With ωB97M-V/SMD//B3LYP-D4, we obtain for the aqueous InCl2(H2O)-OIn(OH)2(H2O) + H2O2 reaction (In–O cleaved, etchant O–O bond preserved, In2O3 cluster model) (explicit solvation by 3 further H2O, 1 mol dm⁻³ etchant, mechanism in which the metal first coordinates the new ligand) (remark: this method missed its lab check; includes the metal's uptake of water; the metal may hold too few waters; forms with a further bridge, which can be much lower, were left out) an electronic energy of the product complex relative to the separated reactants of -100.4 kJ/mol.
With ωB97M-V/SMD//B3LYP-D4, we obtain for the breaking of the Si-O bond in a cluster model of SiO2, SiF3-OSi(OH)3, on reaction with HF in the aqueous phase (2 extra explicit H2O, [etchant] = 1 M, associative pathway) (remark: this method missed its lab check) an electronic energy of the product complex relative to the separated reactants of -54.9 kJ/mol.
With ωB97M-V/SMD//B3LYP-D4, we obtain for the aqueous Ge(SiH3)(OH)F-SiH3 + OH⁻ reaction (Ge–Si cleavage, SiGe cluster model) (3 extra explicit H2O, [etchant] = 1 M, associative pathway) (remark: this method missed its lab check) an electronic energy of the product complex relative to the separated reactants of -117.4 kJ/mol.
With ωB97M-V/SMD//B3LYP-D4, we obtain for the breaking of the Si-O bond in a cluster model of SiO2, Si(OH)2F-OSiH3, on reaction with HF in the aqueous phase (6 extra explicit H2O, [etchant] = 1 M, associative pathway) (remark: this method missed its lab check) an electronic energy of the product complex relative to the separated reactants of -56.3 kJ/mol.
With ωB97M-V/SMD//B3LYP-D4, we obtain for HCl-assisted H2O2 oxidation of the Si–H bond in Si(SiH3)2(OH)-H in water (Si cluster model) (3 extra explicit H2O, preassociated etchant at 1 mol/L, multistep oxidation) (remark: this method missed its lab check) an electronic energy of the product complex relative to the separated reactants of -491.6 kJ/mol.
Calculations on the aqueous oxidation of the Si-H bond of Si(CH3)3-H (a cluster model of hydrogen-rich SiC or SiCO) by HO2⁻ (stepwise oxidation mechanism, 3 additional explicit waters, etchant concentration 1 mol/L) with ωB97M-V/SMD//B3LYP-D4 (remark: this method missed its lab check) yield an electronic energy of the product complex relative to the separated reactants of -478.6 kJ/mol.
With ωB97M-V/SMD//B3LYP-D4, we obtain for Si–Si bond scission by HF2⁻ in water for the silicon model cluster Si(SiH3)(OH)2–SiH3 (2 extra explicit H2O, [etchant] = 1 M, associative pathway) (remark: this method missed its lab check) an electronic energy of the product complex relative to the separated reactants of -163.7 kJ/mol.
Calculations on the aqueous cleavage of the Si-N bond of SiF3-N(SiH3)2 (a cluster model of silicon nitride) by acid hydrolysis with H3O⁺ (1 further explicit water, etchant at 1 mol/L, associative path) with ωB97M-V/SMD//B3LYP-D4 (remark: this method missed its lab check; with so few waters the separated reactants lie too high, so the etchant seems too reactive) yield an electronic energy of the product complex relative to the separated reactants of -68.6 kJ/mol.